Calculated properties

At the RPBE//rev-vdW-DF2 level, the reaction Cu(P(CH3)3)(Cp)* → Cu(P(CH3)3)* + (Cp)* on Al-terminated θ-CuAl2(001) precovered with 2.7 CH3CH(CH2)CH3 per nm² (1.83 nm² surface supercell) (remark: the surface itself rearranges; a bond is so stretched that an adsorbate may be little more than its pieces; the layer rearranges into a higher form than its reference, and a lower one may exist; the saddle has no imaginary mode on a rigid slab; the search may have missed a lower arrangement of the layer; the reactant is unbound in this method, so this means little) shows an E_TS − E_IS, with the adsorbed reactant as initial state of 0.18 eV. According to r2SCAN+rVV10//rev-vdW-DF2, Ir(CH2CHCH2)3* dissociation into Ir(CH2CHCH2)2* and CH2CHCH2* on Ir(211) with 7.7 preadsorbed NH per nm² (1.82 nm² surface supercell) (remark: the same calculation in rev-vdW-DF2 missed its lab check on clean surfaces' barriers) has an E_TS − E_IS, with the adsorbed reactant as initial state of 0.49 eV, a TS energy vs. gas-phase reactant of -2.11 eV and a change in apparent activation energy relative to the clean surface, both measured from the gas phase of 3.97 eV. At the RPBE//rev-vdW-DF2 level, the reaction HfH(cyclo[CCHCHCHCH])Cp(NH)* → HfH(cyclo[CCHCHCHCH])(Cp)* + NH* on Hf/N-terminated HfN(100) shows an E_TS − E_IS, with the adsorbed reactant as initial state of 1.86 eV. At the optB88-vdW//rev-vdW-DF2 level, the reaction Rh(acac)(cod)* → Rh(cod)* + acac* on Rh(211) precovered with 7.9 O per nm² (1.78 nm² cell, acac: acetylacetonate, cod: 1,5-cyclooctadiene) (remark: the same calculation in rev-vdW-DF2 missed its lab check on clean surfaces' barriers; the surface itself rearranges; only an estimate, as no saddle converged) shows an E_TS − E_IS, with the adsorbed reactant as initial state of 0.49 eV. At the r2SCAN+rVV10//rev-vdW-DF2 level, the reaction Al(CH3)I* → Al(CH3)* + I* on Cu(111) (remark: the same calculation in rev-vdW-DF2 missed its lab check; a bond is so stretched that an adsorbate may be little more than its pieces) shows an E_TS − E_IS, with the adsorbed reactant as initial state of 0.06 eV. At the rev-vdW-DF2 level, the reaction AlH3(N(CH3)3)* → AlH3* + N(CH3)3* on Ru(0001) precovered with 2.5 acac per nm² (1.59 nm² cell, acac: acetylacetonate) (remark: this method missed its lab check on clean surfaces' barriers; the barrier may be too high, as the path starts above the reactants' lowest state; only an estimate, as no saddle converged) shows an E_TS − E_IS, with the adsorbed reactant as initial state of 2.10 eV and a TS energy vs. gas-phase reactant of -1.14 eV. According to RPBE//rev-vdW-DF2, the reaction HCHO* → HCO* + H* on Mo(110) precovered with 4.5 N(CH3)2 per nm² (1.12 nm² cell) (remark: the layer rearranges into a higher form than its reference, and a lower one may exist) has an E_TS − E_IS, with the adsorbed reactant as initial state of 0.58 eV, a reverse barrier height, E_b,rev, from products at infinite separation on the surface of 0.99 eV and a change in apparent activation energy relative to the clean surface, both measured from the gas phase of 0.98 eV. At the RPBE//rev-vdW-DF2 level, the reaction MeCpH* → (MeCp)* + H* on Al-terminated D023-ZrAl3(110) (MeCpH: 1-methylcyclopentadiene) shows an E_TS − E_IS, with the adsorbed reactant as initial state of 0.92 eV and a TS energy vs. gas-phase reactant of 0.74 eV. According to RPBE//rev-vdW-DF2, *Al(CH2CHCH2)Cl2 → *Al(CH2CHCH2)Cl + *Cl on NiAl(100) (Al-terminated) has an E_TS − E_IS, with the adsorbed reactant as initial state of 0.08 eV and a TS energy vs. gas-phase reactant of -1.85 eV. According to optB88-vdW//rev-vdW-DF2, the reaction SiH3Cl* → SiH3* + Cl* on Si-terminated IrSi(011) (axes b < a < c) precovered with 8.9 Cl per nm² (1.57 nm² surface supercell) (remark: the same calculation in rev-vdW-DF2 missed its lab check on clean surfaces' barriers; the layer rearranges into a higher form than its reference, and a lower one may exist) has an E_TS − E_IS, with the adsorbed reactant as initial state of 1.65 eV, a reverse barrier height, E_b,rev, from products at infinite separation on the surface of 1.90 eV and a TS energy vs. gas-phase reactant of 1.31 eV. At the RPBE//rev-vdW-DF2 level, the reaction SiCl4* → SiCl3* + Cl* on Si-terminated C54-TiSi2(111) precovered with 1.7 C6H6 per nm² (1.82 nm² cell) (remark: the reactant is unbound in this method, so this means little) shows an E_TS − E_IS, with the adsorbed reactant as initial state of 0.87 eV. According to r2SCAN+rVV10//rev-vdW-DF2, the SiH2Cl–H bond-breaking step SiH3Cl* → SiH2Cl* + H* on Si-terminated t-MoSi2(112) with 4.0 N(CH3)2 nm⁻² preadsorbed (1.24 nm² surface supercell) (remark: the same calculation in rev-vdW-DF2 missed its lab check on clean surfaces' barriers) has an E_TS − E_IS, with the adsorbed reactant as initial state of 0.73 eV, a reverse barrier height, E_b,rev, from products at infinite separation on the surface of 1.28 eV and a TS energy vs. gas-phase reactant of 0.39 eV. At the rev-vdW-DF2 level, the reaction Ru(Me-amd)2(CO)2* → Ru(Me-amd)(CO)2* + Me-amd* on Al-terminated RuAl(100) precovered with 4.3 C2H5 per nm² (1.61 nm² cell, Me-amd: N,N'-dimethylacetamidinate) (remark: this method missed its lab check on clean surfaces' barriers; the barrier may be too high, as the path starts above the reactants' lowest state; only an estimate, as no saddle converged) shows an E_TS − E_IS, with the adsorbed reactant as initial state of 1.80 eV and a TS energy vs. gas-phase reactant of 0.87 eV. At the optB88-vdW//rev-vdW-DF2 level, the reaction Ni(CH2CHCH2)(Cp)* → Ni(CH2CHCH2)* + (Cp)* on Ni/Si-terminated NiSi(111) precovered with 4.3 I per nm² (1.16 nm² cell) (remark: the same calculation in rev-vdW-DF2 missed its lab check on clean surfaces' barriers; the layer rearranges into a higher form than its reference, and a lower one may exist; DFT didn't follow the whole path) shows an E_TS − E_IS, with the adsorbed reactant as initial state of 0.65 eV. According to optB88-vdW//rev-vdW-DF2, the reaction CH2CCH* → CH2C* + CH* on Al-terminated Ni2Al3(10-11) (remark: the same calculation in rev-vdW-DF2 missed its lab check; a much lower path may exist) has an E_TS − E_IS, with the adsorbed reactant as initial state of 2.00 eV. At the r2SCAN+rVV10//rev-vdW-DF2 level, *SiCl2I → *SiCl2 + *I on Mo5Si3(110) (Si-terminated) (remark: the same calculation in rev-vdW-DF2 missed its lab check; the saddle is mainly another motion than the bond's breaking; the top lies below the separated reactants or products) shows an E_TS − E_IS, with the adsorbed reactant as initial state of -0.01 eV.